reaction Ru(EtCp)(dmpd)* → Ru(EtCp)* + dmpd* on Ru(0001) precovered with 1.3 dmpd per nm², 1.59 nm² cell, dmpd: 2,4-dimethylpentadienyl by r²SCAN+rVV10//rev-vdW-DF2 (remark: the same calculation in rev-vdW-DF2 missed its lab check on clean surfaces' barriers; only an estimate, as no saddle converged; it binds differently on the clean surface; the clean surface's value is doubtful) → coverage-induced shift of the transition-state energy from its clean-surface value, both relative to the gas phase 0.69 eV